Simulation summary

Q: What does rev-vdW-DF2 give for the reaction Al(EtCp)Cl* → Al(EtCp)* + Cl* on Al-terminated NiAl(100)?
A: The Al-Cl distance in the transition state (breaking bond) is 3.09 Å, the magnitude of the transition state's imaginary frequency (rigid slab) is 78 cm-1, the net Bader charge on the adsorbate in the transition state is -3.35 e and the zero-point correction to the forward barrier is -0.02 eV.

Q: What does rev-vdW-DF2 give for AlCl3* → AlCl2* + Cl* on Al/Co-terminated CoAl(110) with 6.6 Cl per nm² already adsorbed (lateral cell area: 0.91 nm²) (remark: the saddle has no imaginary mode on a rigid slab; the layer rearranges into a higher form than its reference, and a lower one may exist)?
A: The Al-Cl distance in the transition state (breaking bond) is 3.19 Å, the net Bader charge on the adsorbate in the transition state is -0.29 e and the zero-point correction to the forward barrier is -0.01 eV.